First-principles data

Task: estimate the PBEsol on HSE06 geometries result for an O vacancy (charge +2; 0.5 Å into the amorphous SiO2 from the SiO2/HfO2 interface nearest the channel's upper face; nearest its centre are O at 1.5 Å, Si at 1.9 Å and O at 1.9 Å) in a stack of HfO2/SiO2/Si(001) (remark: atoms' shifts narrowly missed their lab check; one small model of the interface; includes a wider rearrangement of the stack; the defect has rebonded away from its first site).
Answer: change in initial-state O 1s binding energy caused by the defect at one atom 3.3 Å from its centre 0.33 eV, change in initial-state Si 2p binding energy caused by the defect at one atom 3.4 Å from its centre 0.65 eV, defect-induced chemical shift of the oxygen 1s binding energy (initial state, one atom, lower-valued of 2 environments at 3.6 Å from the defect centre) 0.37 eV, defect-induced O 1s BE shift without final-state effects (one atom 3.6 Å from the defect center, higher signed value of the 2 site types there) 0.57 eV and change in initial-state Si 2p binding energy caused by the defect at one atom 3.6 Å from its centre 0.18 eV

Q: What does r2SCAN+rVV10 give for the tetragonal P42/nmc phase of ZrO2 with 12.5% of its cations replaced by Al, one adjacent cation plane after another along the c axis of the polar phase, and 3.12% of its O atoms removed for charge neutrality (stress-free, Zr28Al4O62 cell) (remark: this method missed its lab check; the polar phase is strongly distorted)?
A: The relative energy with respect to the ferroelectric Pca2_1 phase is -18.7 meV per formula unit.

Task: estimate the DD-PBE0 on HSE06 geometries result for Cr on Si's site in 3C-SiC (F-43m) (3C polytype, charge 0, spin 1, about Td symmetry, nucleus: Si with 4 C at 1.88 to 1.89 Å, 3.09 Å from the atom with the most spin, mean of 12 alike).
Answer: integrated spin magnetization in the atom's Voronoi volume 0.009 electrons

Q: What does RPBE on r2SCAN+rVV10 geometries give for a short-circuited Pd(001)/wurtzite Al0.67Sc0.33N(0001)/Pd(001) capacitor (8 cation planes thick, ordered alloy with zigzag chains of the rarer cation, fcc Pd strained to fit the film, abrupt single-domain model) (remark: the same calculation in HSE06 missed its lab check; the electrode is strained by up to 6.7%; an electrode reconstructed)?
A: The electron SBH at the interface on the tail side of the polarization vector is 1.79 eV, the electron barrier Φ_e at the interface with positive bound polarization charge is 1.28 eV, the depth of the valence-band maximum below the electrode Fermi level (P away from the interface) is 0.99 eV and the hole barrier Φ_h at the interface with positive bound polarization charge is 1.51 eV.

Task: estimate the PBEsol result for the band of the skeletal bend at N bonded to two C and two Cu (mixed with the antisymmetric Cu-N stretch of N bonded to two C and two Cu; the lower in wavenumber of 2 such; one mode per cell) at the reacting site after the step SiMe3(NMe2) → SiMe3* + NMe2* on uncovered (111) face of copper (0.9 nm² cell) (remark: not checked against measurements; the product may have lower forms).
Answer: integrated IR absorption intensity per cell, polarised along the surface normal 0.0 km/mol

Q: What does r2SCAN+rVV10 give for a substrate-free HfO2 film with a thickness of 6 cation layers, cut parallel to the (100) plane of the polar Pca21 crystal (polar axis c, with 1 × (3 O replaced by 2 N) on each face per 25 Å² cell) (remark: not checked against measurements)?
A: The deviation of the cation interplanar spacing d_1,2 from its bulk value (planes indexed from the surface, averaged over the two film surfaces) is -5.8 %, the deviation of the cation interplanar spacing d_2,3 from its bulk value (planes indexed from the surface, averaged over the two film surfaces) is -0.9 % and the deviation of the cation interplanar spacing d_3,4 from its bulk value (planes indexed from the surface, averaged over the two film surfaces) is 0.3 %.

Q: What does rev-vdW-DF2 give for the reaction Ru(dmpd)2* → Ru(dmpd)* + dmpd* on Ru(0001) precovered with 7.5 NH per nm² (1.59 nm² cell, dmpd: 2,4-dimethylpentadienyl) (remark: the layer has a lower arrangement that the search missed; the saddle has no imaginary mode on a rigid slab; the saddle is mainly another motion than the bond's breaking)?
A: The r(Ru···C) of the scissile bond in the transition structure is 2.67 angstrom, the net Bader charge on the adsorbate in the activated complex is -0.27 e and the zero-point vibrational energy correction to the forward reaction barrier is -0.13 eV.

Task: estimate the HSE06 on r2SCAN geometries result for SnO2:V (P42/mnm, 4.17% of the Sn sublattice, [V] = 1.1×10²¹ cm⁻³) (periodic array of neutral dopants, at the undoped r2SCAN lattice, no spin-orbit coupling) (remark: not checked against measurements).
Answer: band center of the lowest majority-spin V d-derived CB state above the valence-band maximum 3.67 eV, bottom of the lowest majority-spin V d level in the conduction band, above the valence band edge 3.54 eV, top of the lowest vanadium d level, majority spin, in the conduction band, above the valence band edge 3.80 eV, occupation of the lowest conduction-band V d level in the majority spin channel 0.0 % and V contribution to the lowest V d level in the conduction band, majority-spin channel 83 %

Q: What does r2SCAN+rVV10 give for the TaN/o-Hf0.5Zr0.5O2/TaN stack in short circuit ((001)-oriented Pca2_1 film, Ta-terminated (111) electrodes) (8 cation planes thick, ordered alloy, rock-salt TaN strained to fit the film, abrupt single-domain model, polarization counted from cubic fluorite, with 1/2 O added and 1/2 H added for each outermost cation at its top interface, polarized toward the top interface, at the interface that the polarization points away from) (remark: not checked against measurements; an electrode reconstructed)?
A: The interfacial O–Ta contact density (O in the film, Ta in the electrode) is 22.7 per nm², the shortest contact distance between film O and electrode Ta atoms is 2.11 angstrom, the average O–Ta contact length (O in the film, Ta in the electrode) is 2.18 angstrom, the interfacial Hf–Ta contact density (Hf in the film, Ta in the electrode) is 12.6 per nm², the shortest contact distance between film Hf and electrode Ta atoms is 2.91 angstrom and the average Hf–Ta contact length (Hf in the film, Ta in the electrode) is 3.46 angstrom.

Task: estimate the r2SCAN+rVV10 on rev-vdW-DF2 geometries result for an ordered monolayer of the phosphonic acid C12H11O3P (R-PO(OH)2 → RPO3H* + H*, R = biphenyl-4-yl, H* on a surface anion) on bare (-111)-oriented monoclinic ZrO2 surface (4.51 molecules per nm², 2 per cell) (remark: this kind of calculation missed its lab check; such changes were mostly too negative; a proton has passed between the heads, so the equation gives their average form).
Answer: work function change upon coating (vacuum level shift, no band bending) -1.31 eV

Q: What does BEEF-vdW + harmonic transition-state theory on rescaled rev-vdW-DF2 geometries and vibrations give for F migration toward the Sc-terminated (010) face of ScSi from below (axes c < a < b, 1.7 F atoms/nm², from its most stable site 2.15 to 4.3 Å deep to that up to 2.15 Å deep) (remark: not checked against measurements)?
A: The log₁₀(k/s⁻¹) at 200 °C is -5.6, the log₁₀(k/s⁻¹) at 300 °C is -2.3 and the log₁₀(k/s⁻¹) at 400 °C is 0.0.

Task: estimate the B2GP-PLYP-D3(BJ)//ωB97X-D3(BJ) result for gas-phase loss of an F atom from NbF5(py), giving NbF4(py) (py: pyridine) (remark: not checked against measurements).
Answer: dissociation energy at 0 K 5.45 eV

Task: estimate the r²SCAN result for Mg,Ta co-doped antipolar orthorhombic Pbca HfO2 with 3.12% Mg and 6.25% Ta on the cation sites (stress-free, one quasi-random Hf29Ta2MgO64 cell) (remark: not checked against measurements).
Answer: theoretical bandgap (counting any defect levels) 4.21 eV

Task: estimate the r2SCAN molecular dynamics result for the recoil ejection of MoN from the surface of initially clean Mo(110) with 4.8 N atoms added per nm² (kick along the outward normal to the group MoN as a whole with ligands that it shared with its neighbours, which has 10 Mo-Mo, 1 Mo-N and 2 N-Mo bonds to the surface and whose Mo lies 0.94 Å below the highest atom, 0.84 nm² cell at 0 K) (remark: this method missed its lab check on differences between elements' cohesive energies; the threshold for a recoil of one of its atoms alone could be quite different).
Answer: threshold recoil energy (at which the Mo leaves as Mo) 10.7 eV

Task: estimate the HSE06 result for the B-Si pair (B_{Al}–Si_{Al}) in wurtzite AlN (P63mc) (charge 0, spin 1/2, about C1 symmetry, nucleus: Al with 4 N at 1.89 to 1.94 Å, 3.09 Å from the atom with the most spin).
Answer: ²⁷Al C_Q -2.56 MHz, η 0.72, integrated spin magnetization in the atom's Voronoi volume 0.017 electrons, spin-up minus spin-down s occupation in the atom's PAW sphere 0.003 electrons, integrated p spin density inside the atomic PAW sphere 0.004 electrons and N_d↑ − N_d↓ in the atom's PAW sphere 0.002 electrons

Task: estimate the HSE06 result for the Al-N pair (Al_{La}–N_{O}) in A-type La2O3 (charge 0, spin 1/2, on the O site with 6 La at a mean 2.73 Å, about Cs symmetry) (remark: this charge is never the stable one).
Answer: total aluminum spin population 0.00 electrons, total lanthanum spin population 0.05 electrons, total nitrogen spin population 0.88 electrons and total oxygen spin population 0.07 electrons

Task: estimate the DD-r2SCAN result for Al on Si's site next to Al on Si's site in diamond cubic Si (Fd-3m) (net spin 1 μB at charge -1 and 0 μB at charge -2) (remark: the pair isn't bound at some charges; from an extrapolated curve; such barriers missed their lab check, and real ones can be far lower).
Answer: classical hole-capture energy barrier from the crossing of the configuration-coordinate curves, initial charge -2 2.00 eV

Q: What does r²SCAN give for an O atom (neighbours Zn at 1.95 Å (which has 4 O), Zn at 2.04 Å (3 O), Zn at 2.05 Å (4 O), In at 2.14 Å (5 O); 2.53 Å from the defect) at an O vacancy holding one H (charge +1; as H on metal; the missing O was bonded to 1 In and 3 Zn; nearest metals Zn at 1.8 Å, Zn at 1.8 Å, Zn at 2.0 Å, In at 2.4 Å and Ga at 3.6 Å) in amorphous mixed oxide of indium, gallium and zinc in the atomic proportions 1:1:4 (remark: not checked against measurements; a learned potential made the glass; without the cell's charged background, about 0.2 eV higher per unit of positive charge; with the core hole its sign may differ)?
A: The O 1s binding energy shift in the initial-state approximation, relative to the O mean in the pristine film is 0.51 eV and the initial-state chemical shift of the O 1s XPS binding energy from the same atom's defect-free value is 0.45 eV.

Task: estimate the rev-vdW-DF2 result for the Al-terminated Al3Ti(110) surface with one Al atom at 5.4 Å depth replaced by Sc.
Answer: height of Sc relative to the top atomic plane of the clean surface -5.27 angstrom, off-centre displacement of the scandium atom 0.08 angstrom, nearest-neighbor Sc–Al distance 2.78 angstrom, nearest-neighbor Sc–Ti distance 2.88 angstrom, Sc Bader charge 1.08 e and maximum host-atom displacement 0.16 angstrom

Q: What does DD-r2SCAN give for a substitutional Co impurity at the Y site (Co_{Y}) in cubic Y2O3 (on the Y site with 6 O neighbours at a mean 2.28 Å, net spin 6 μB at charge +2 and 5 μB at charge +1, in a metastable form at charge +1) (remark: the same atoms are lower as another defect; the spin is unsure; a lower electronic state was found; such values missed their lab check)?
A: The structural relaxation energy of the q = +2 state from the atomic positions of the q = +1 state is 1.22 eV, the Huang–Rhys factor S for relaxation in charge state +2 from the geometry of charge state +1 is 32, the accepting-mode phonon energy ħΩ for charge state +2, along the +2/+1 configuration coordinate is 33 meV, the structural relaxation energy of the q = +1 state from the atomic positions of the q = +2 state is 1.34 eV, the Huang–Rhys factor S for relaxation in charge state +1 from the geometry of charge state +2 is 33 and the accepting-mode phonon energy ħΩ for charge state +1, along the +2/+1 configuration coordinate is 36 meV.

Task: estimate the HSE06-D3//r2SCAN+rVV10 result for XeF2 on the 2×1 Ge(100) surface, each dimer half OH- and half H-terminated, with the OH ends all on one side of the row (coverage 0.78 per nm², intact) (remark: not checked against measurements; at best metastable, as a reacted form is lower in r2SCAN+rVV10).
Answer: binding energy to the surface (negative if bound) -0.46 eV

Q: What does B2GP-PLYP-D3(BJ)//ωB97X-D3(BJ) give for the gas-phase dissociative ionization e⁻ + Ir(NMe2)2 → Ir(NMe2) + NMe2⁺ (rearranged) + 2 e⁻ (remark: not checked against measurements)?
A: The 0 K thermochemical threshold energy is 9.26 eV.

Task: estimate the rev-vdW-DF2 result for atomic H on Ni-precovered (7.8 nm⁻²) Ni/Si-terminated NiSi(111) (1.16 nm² cell) (remark: this method missed its lab check on clean surfaces).
Answer: energy of formation from H2(g) -0.64 eV and adsorption energy difference from the bare surface (positive if weaker) -0.03 eV

Task: estimate the HSE06 result for interstitial Mn inside the layer in free-standing monolayer 2H-MoTe2 (remark: such values missed their lab check).
Answer: trap level E_t − E_v (+/0) 0.43 eV, donor ionization energy (+/0) 1.14 eV, vacuum-referenced (+1/0) charge transition level -4.78 eV, acceptor ionization energy (0/-) 1.40 eV, trap depth E_c − E_t (0/-) 0.17 eV and vacuum-referenced (0/-1) charge transition level -3.82 eV